Compound	Symmetry	Case	Functional	Remark	net μ_spin per cell [μB]	max. atomic spin moment m_s [μB]
Se1 Te1 W1	-	neutral W-on-Te antisite in a sheet, 36-atom cell	GGA-PBEsol	-	2	0.704
Cd2InGa3O8	R-3m	N substituting for O (next to 1 Cd and 3 Ga), 1 in 16	GGA-PBEsol	-	0.998	0.425
In4 N3 P1	P-43m	neutral In-site vacancy, 32-atom cell	GGA-PBE	-	2.927	0.499
layered Li2MnO3	C2/m	Pt substituting for Li (site 2 of 3), 1 in 12	PBEsol+U	-	1	3.540
Ni3 O8 Zn2	P63mc	neutral Zn-site vacancy (4-fold site), 26-atom cell	WC	-	2	0.325
Al1 As3 In2	P3m1	neutral As-site vacancy (next to 3 Al and 1 In), 24-atom cell	r²SCAN	doubtful: the moment doesn't fit the electron count, so bands are partly filled on this k-mesh	0.776	0.049
Al3 B1 N4	P-42m	Be at the Al position (site 2 of 2), under +2.4% of biaxial strain in the (001) plane, 1 in 12	HSEsol	doubtful	0.250	0.038
ordered Ga0.5Al0.5N	Cm	neutral Ga self-interstitial, 48-atom cell	GGA-PBE	-	1	0.070
MgZnO2	Pmn21	N substituting for O (next to 1 Mg and 3 Zn), under +1% of biaxial strain in the (001) plane ({100} on the underlying tetragonal axes), 25% N	WC	doubtful: the moment doesn't fit the electron count, so bands are partly filled on this k-mesh	0.632	0.255
Be1 O4 Te1	I-4	neutral Te-site vacancy, 30-atom cell	r²SCAN	-	2	0.313
CsCl-type rubidium iodide	Pm-3m	Ba at the Rb position, 1 in 16	GGA-PBE	doubtful	0.250	0.253
Hf1 Li8 O6	R-3	N at the O position, 16.7% N	GGA-PBE	-	1	0.260
Ag2 Cl6 Re1	R-3	neutral Ag-site vacancy, 36-atom cell	rVV10	not the ground state	11	1.632
Al2 Ru1	I4/mmm	Ag at the Ru position, under -0.5% of biaxial strain in the (001) plane, 1 in 9	rVV10	doubtful: the moment doesn't fit the electron count, so bands are partly filled on this k-mesh	0.600	0.087
Al3 As7 Ga4	R3m	Sn at the Al position (site 2 of 3), 1 in 9	r²SCAN	doubtful	0.375	0.056
Al1 Ga2 In1 O6	R3	neutral In-site vacancy, 40-atom cell	GGA-PBE	-	3	0.511